- bare Ru(0001), surface Ru atom (bonded to 9 Ru, and to O of the adsorbate; level with the adsorbate-free surface's top heavy atom; one of 2 alike) beside intact adsorbed benzaldehyde, coverage 0.99 per nm²: RPBE ΔSCF on r2SCAN+rVV10 geometries (remark: its lab check passed, but had no case like this) binding energy Eb of the ruthenium 3d5/2 level with respect to the Fermi energy after calibration to one experimental line 279.69 eV, Ru 3d5/2 CLS relative to the substrate component -0.31 eV